Computed values

## ErMoO4F (P21/c), Mg_Er
r2SCAN with HSE06 band edges results
remark: further charges may be stable
free-to-bound emission linewidth at room temperature (electron capture in charge state 0): 0.87 eV

## BaAlNbO5 (C2/c), Va_Ba
r2SCAN with HSE06 band edges results
free-to-bound emission linewidth at room temperature (electron capture in charge state -1): 0.70 eV

## YBiO3 (Pnma), Va_O, site 8d at 0.18 0.57 0.66
r2SCAN with HSE06 band edges results
remark: further charges may be stable
free-to-bound emission linewidth at room temperature (electron capture in charge state +1): 0.49 eV

## SrZr6O2F22 (P63mc), Va_O, site 2b at 1/3 2/3 0.35
r2SCAN with HSE06 band edges results
remark: further charges may be stable; The perfect crystal gains by a distortion that a defect or a carrier set off in another calculation, so it is probably unstable at 0 K, and these numbers are for the undistorted form
emission linewidth at room temperature for hole capture by the 0 charge state: 0.77 eV

## In2MoO6 (P42/mnm), Sn on In's site
r2SCAN with HSE06 band edges results
remark: further charges may be stable; Its formation energy is below zero at every Fermi level, so either the crystal takes up this defect in bulk, or a competing phase that would limit it isn't listed
emission linewidth at room temperature for hole capture by the 0 charge state: 0.52 eV

## La3AgSiSe7 (P63), Se_Si
r2SCAN with HSE06 band edges results
emission linewidth at room temperature for hole capture by the -1 charge state: 0.41 eV

## Na2PtSe2 (Cmc21), Se vacancy, site 4a at 0 0.05 0.26
r2SCAN with HSE06 band edges results
remark: further charges may be stable
emission linewidth at room temperature for hole capture by the -1 charge state: 0.33 eV

## BaWTeO5F2 (P21/c), Va_O, site 4e at 0.29 0.51 0.41
r2SCAN with HSE06 band edges results
remark: further charges may be stable
free-to-bound emission linewidth at room temperature (electron capture in charge state +1): 0.70 eV